Within PBE, In_Co in CoCO₃ in R3̄c, rhombohedral (1 out of 8) (remark: not the ground state; doubtful) is found to have a calculated largest energy gap near the Fermi level of 0.852 eV. Fᵢ⁰ in SnO₂ in P4₂/nmc, tetragonal (24-atom simulation cell, Sn-rich chemical potentials) was studied in r2SCAN, where its defect formation enthalpy ΔH_f equals 1.33 eV.